First-principles data

Q: What does r2SCAN+rVV10 give for one Cu atom on ideal, vacancy-free freestanding monolayer graphene (adatom at its adsorption site, supercell with 72 sheet atoms)?
A: The WF, atom side is 4.27 eV.

Task: estimate the r2SCAN+rVV10 result for initially bare Cu(100), after adsorbing 3.9 Cl per nm² (1.01 nm² cell) (remark: this method missed its lab check on level shifts).
Answer: work function 4.94 eV and modification-induced work function change, ΔΦ 0.34 eV

Task: estimate the rev-vdW-DF2 result for an adlayer of CN on Ni(111) (0.85 nm² cell) (remark: the surface itself rearranges; at best metastable in rev-vdW-DF2).
Answer: work function Φ at 10.6 nm⁻² 8.25 eV and Δq_Bader per adsorbate (mean, negative for electron gain) at 10.6 nm⁻² -0.50 e

Task: estimate the PBEsol on rescaled r2SCAN geometries result for an unsupported Ø 1.65 nm nanowire with [110] axial orientation, made of WSi2 (I4/mmm) (modeled as a periodic W24Si48 cell of 72 atoms) (remark: this method missed its lab check on elements' work functions).
Answer: work function 4.49 eV